Crystal  Symmetry  Case  Method  Result
LaBiO2S  P21/m  -  DFT-PBEsol  static relative permittivity 26.1
wurtzite GaP  P63mc  +1.6% uniaxial strain along [11-20]  GFN1-xTB (tight binding)  ΔE vs. the undeformed cell 1.833 meV/atom; uniaxial stress σ (positive in tension) 1.614 GPa